DFT results

Task: estimate the PBE+D3(BJ) result for KAgSiF6 [F-43m].
Answer: mean electron effective mass 0.58 electron masses